DFT results

Q: What does DFT (PBE) give for CrNbCSi in No. 160 (ε_biax = -2.4% in the (0001) plane)?
A: The magnetic moment is 0.1 μB per atom.

Task: estimate the revPBE result for WMoO6 in P4/n (remark: doubtful: it includes the strain energy of another functional's geometry).
Answer: E_form -1.9 eV/atom

Q: What does r²SCAN+D3(BJ) give for K2Ag2SeTe in No. 99?
A: The volume is 27 Å^3/atom.

Task: estimate the WC result for BaSrTi2O6 in Cm (remark: doubtful: it includes the strain energy of another functional's geometry).
Answer: E_form -3.2 eV/atom